Within hybrid DFT (HSE06), the $\mathrm{S_{N}}$–$\mathrm{Li_{Ga}}$ center in wurtzite GaN (charge +1, spin 1, about Cs symmetry, nucleus: Ga with 4 N at 1.93 to 1.94 Å, 1.94 Å from the atom with the most spin, mean of 4 alike) is found to have a C$_Q$(⁶⁹Ga) of 12.0 MHz, an EFG asymmetry parameter η of 0.54, a Voronoi spin population of the atom of -0.007 electrons, a s-orbital spin population in the atom's PAW sphere of -0.006 electrons, an integrated p spin density inside the atomic PAW sphere of -0.011 electrons and an atomic d spin population ρ$_d$ (PAW sphere) of 0.009 electrons.